L12 Co3Pt, -2.4% biaxial strain in the (110) plane; LDA; V/N 11 Å³/atom
Ni-Nb compound NiNb in Pm-3m, No. 221; HSE; heat of formation 0.1 eV/atom [lab value: NiNb (phase not stated): formation enthalpy = -45.2 kJ/mol]
Y-Pt-Au compound YPtAu4 in F-43m, No. 216; HSE; lowest zone-center optical phonon frequency (negative if imaginary) 17.12 cm-1
Cu2HgTiS4 in I-42m, +1.5% uniaxial strain along [100]; SevenNet-l3i5 (machine-learned potential); V/N 21 Å³/atom
Nb-Re-Mo compound Nb4ReMo in Cmmm, No. 65, at 6 GPa; r2SCAN-L; computed electronic band gap 0.0 eV
Ta2Co2AlP (tantalum cobalt aluminum phosphide) in I-42d, No. 122; HSE; heat of formation -0.5 eV/atom
Mn-Pd-Co compound MnPd2Co3 in C2/m, No. 12; HSE; density of states within about 0.2 eV of the Fermi energy 0.265 states/eV per atom; electron spin polarization in an energy window around E_F -20.71 %; largest local spin magnetic moment μ_spin 4.256 μB
Hg4STe3 in P-43m, No. 215; GGA-PBEsol (remark: without LO-TO splitting); highest Γ-point phonon frequency 218 cm-1
C6H5BrN2 in P-1, No. 2, at 4 GPa; LDA (remark: doubtful); electron effective mass 1.73 m_e
Pd-Pt-Sn compound PdPt3Sn8 in Pm-3m, No. 221; LAK (remark: doubtful); RI at 589 nm 3.817; RI at 193 nm 1.210
LaH2Br in R-3m, No. 166; PBEsol+D3(BJ); bulk modulus B 44 GPa
GaAl4N5 (gallium aluminum nitride) in I-4, No. 82, +3% uniaxial strain along [110], other dimensions held; HSE; computed direct gap E_g,dir 4.621 eV
C40 CrSi2 in P6_222, No. 180, -0.5% uniaxial strain along [0001]; vdW-DF-C09; computed direct gap E_g,dir 0.537 eV [lab value: unstrained CrSi2 (P6222): smallest direct gap = 0.67 eV (optical absorption)]
In5GaNAs5 in Cm; GGA-PBEsol; V/N 25 Å³/atom
L12 TiNi3 in Pm-3m; MEAM (force field) (remark: without LO-TO splitting); highest Γ-point phonon frequency 340 cm-1
Ru2Ge in P-62m; r²SCAN; density of states within about 0.2 eV of the Fermi energy 0.751 states/eV per atom; Voigt–Reuss–Hill shear modulus 85.91 GPa; Young's modulus (Voigt–Reuss–Hill average) 230.5 GPa; C11 348.0 GPa; C12 238.1 GPa; C13 164.9 GPa